Calculated properties

| Crystal | Case | Theory | Remark | Isotropic ¹¹⁹Sn hyperfine coupling a [MHz] | Axial ¹¹⁹Sn hyperfine coupling b (A∥ = a + 2b) [MHz] |
|---|---|---|---|---|---|
| rutile tin(IV) oxide | vacancy–Al complex (VO–AlSn), charge +2, spin 1/2, about Cs symmetry, nucleus: Sn with 6 O at 2.02 to 2.26 Å, 2.26 Å from the atom with the most spin | HSE | the isotropic part lacks core polarization | 74.8 | 4.37 |